First-principles data

- reaction Rh(EtCp)(chd)* + O* → Rh(chd)* + cyclo[C(CH2CH3)(O)CHCHCHCH]* on Rh(211) precovered with 7.9 O per nm², 1.78 nm² cell, chd: 1,3-cyclohexadiene: RPBE//rev-vdW-DF2 (remark: the layer rearranges into a higher form than its reference, and a lower one may exist; an adsorbate's ring lies on the surface, and has nearly left its metal; the surface itself rearranges; DFT didn't follow the whole path) activation barrier from reactants adsorbed at infinite separation 1.62 eV
- reaction Mo(CH2CHCH2)Cp(CO)2* + H* → Mo(CH2CHCH2)(CO)2* + CpH* on Mo(110) precovered with 11.4 H per nm², periodic surface cell of 1.75 square nanometres: RPBE//rev-vdW-DF2 (remark: an adsorbed state may be short-lived; the barrier may be too high, as the path starts above the reactants' lowest state; only an estimate, as no saddle converged) activation barrier from reactants adsorbed at infinite separation 2.51 eV
- reaction Ir(C2H4)2(acac)* + O* → Ir(C2H4)2* + CH3C(O)2CHC(CH3)O* on Ir(111) precovered with 7.4 O per nm², 1.61 nm² cell, acac: acetylacetonate: RPBE//rev-vdW-DF2 (remark: only an estimate, as no saddle converged) activation barrier from reactants adsorbed at infinite separation 2.09 eV
- surface step Zr(C₂H₅)I₃* + H* → ZrI₃* + C₂H₆* on the Al-terminated (110) surface of D0_23 ZrAl₃: optB88-vdW//rev-vdW-DF2 (remark: the same calculation in rev-vdW-DF2 missed its lab check) activation barrier from reactants adsorbed at infinite separation 0.76 eV